According to r2SCAN meta-GGA, the Si vacancy near the interface of a SiO2 layer on 4H-SiC(1-100) (4-fold C-coordinated site in 4H-SiC, 2.1 Å away from interface 2) (remark: one site in one model; the defect moves or rebonds away from this site; includes a wider rearrangement of the stack; the same calculation in HSE06 missed its lab check) has an effective correlation energy U (charge +1) of 1.38 eV, an effective correlation energy U (charge 0) of 0.08 eV and an effective correlation energy U (charge -1) of 0.04 eV.